PET-OMAD-S (machine-learned potential) gives the molybdenum oxide MoO3 [No. 129] an elastic constant C44 of 40.01 GPa, a Poisson's ratio (Hill average) of 0.237, a longitudinal speed of sound in a polycrystal of 6.766 km/s, a transverse speed of sound in a polycrystal of 3.972 km/s and an elastic Debye temperature of 542.9 K. As measured, MoO3 (Pnma) has a Debye temperature of 340 K (calorimetric, specific heat).